CKNS (space group Pbcm, orthorhombic), (010) surface plane, 9.9 Å film | LDA (remark: doubtful: it includes the strain energy of another functional's geometry) | specific surface energy: 0.26 J/m2
AlFe2Pd8 (space group C2/m, monoclinic), (100) surface plane, 13.2 Å film | r2SCAN | specific surface energy: 1.86 J/m2
As6Sc5Ti (space group C2/m, monoclinic), (010) surface plane, 17.0 Å film | r2SCAN | specific surface energy: 1.41 J/m2
BaMgAu (space group P4/nmm), (101) surface, 15.9 Å film | PBEsol | specific surface energy: 0.70 J/m2
Co3GeY2 (space group P63/mmc, hexagonal), (10-10) surface plane, 4.5 Å film | PBEsol | specific surface energy: 1.55 J/m2
Co4Ga3Mg (space group R-3m, rhombohedral), (11-20) surface plane, 10.1 Å film | LDA (remark: doubtful: it includes the strain energy of another functional's geometry) | specific surface energy: 2.03 J/m2
As3In4P (space group R-3m, rhombohedral), (11-20) surface plane, 5.9 Å film | r2SCAN | specific surface energy: 0.74 J/m2
strontium monofluorophosphate (space group P21/c, monoclinic), (001) surface plane, 6.9 Å film | r2SCAN+D3(BJ)-ATM | specific surface energy: 0.45 J/m2
MoAl4 (space group I4/m), (100) surface, 9.8 Å film | LDA (remark: doubtful: it includes the strain energy of another functional's geometry) | specific surface energy: 2.01 J/m2
AlCu2 (space group P-3m1, trigonal), (11-20) surface plane, 8.2 Å film | PET-OMAD-S (machine-learned potential) | specific surface energy: 1.32 J/m2
calcium metavanadate (space group C2/c, monoclinic), (110) surface plane, 14.0 Å film | WC (remark: doubtful: it includes the strain energy of another functional's geometry) | specific surface energy: 0.42 J/m2
SrCuZnGe2 (space group P4/nmm), (100) surface, 6.4 Å film | r2SCAN | specific surface energy: 0.86 J/m2
PbRu2O6 (space group P-31m), (10-11) surface, 13.4 Å film | MACE-MPA-0 (machine-learned potential) | specific surface energy: 0.38 J/m2
hafnium(IV) nitride (space group C2/m, monoclinic), (001) surface plane, 16.2 Å film | PET-MAD-S 1.6 (machine-learned potential) | specific surface energy: 1.56 J/m2
Y5Pd4Ga (space group P4/mmm), (110) surface, 7.4 Å film | HSE06 (remark: doubtful: it includes the strain energy of another functional's geometry) | specific surface energy: 1.12 J/m2
CaSnZn (space group F-43m, cubic), (110) surface plane, 9.3 Å film | r2SCAN+D3(BJ)-ATM | specific surface energy: 0.98 J/m2
Ba2Ir2BGe2 (space group C2/m), (010) surface, 4.3 Å film | HSE06 (remark: doubtful: it includes the strain energy of another functional's geometry) | specific surface energy: 1.04 J/m2
NiRh (space group I41/amd, tetragonal), (100) surface plane, 3.6 Å film | r2SCAN (remark: doubtful: it includes the strain energy of another functional's geometry) | specific surface energy: 2.34 J/m2
TiRhCoZn (space group F-43m), (110) surface, 6.2 Å film | r2SCAN+rVV10 | specific surface energy: 2.60 J/m2
SrCaSi (space group F-43m), (110) surface, 7.8 Å film | r2SCAN | specific surface energy: 0.71 J/m2
TiZnZr4 (space group P4/mmm, tetragonal), (110) surface plane, 4.4 Å film | LDA (remark: doubtful: it includes the strain energy of another functional's geometry) | specific surface energy: 1.79 J/m2
scandium(III) telluride (space group Immm, orthorhombic), (010) surface plane, 17.3 Å film | HSE06 | specific surface energy: 0.26 J/m2
L12 Fe3Ga (space group Pm-3m, cubic), (311) surface plane, 5.4 Å film | r2SCAN+rVV10 (remark: doubtful: it includes the strain energy of another functional's geometry) | specific surface energy: 2.56 J/m2
AlMoSb (space group I4mm, tetragonal), (100) surface plane, 8.6 Å film | r2SCAN | specific surface energy: 2.04 J/m2